{"formula": "CuRh2W", "sg": "I4/mmm", "case": "(100) surface plane, 5.8 Å thick layer", "xc": "r2SCAN+SOC", "work function [eV]": 4.86}
{"formula": "Sn2NiSrGe", "sg": "I4mm", "xc": "BEEF-vdW", "density of states within about 0.4 eV of the Fermi level [states/eV per atom]": 0.332}
{"formula": "V2Bi4O11", "sg": "P-1", "case": "W at the vanadium position, 1 of 4 replaced", "xc": "DFT-r2SCAN", "net spin moment of the cell [μB]": 1}
{"formula": "Pd3Te2", "sg": "Cmcm", "case": "Cd at the Pd position (9-fold site), dopant: Cd, 16.7%", "xc": "TM", "density of states within about 0.4 eV of the Fermi level [states/eV per atom]": 0.501}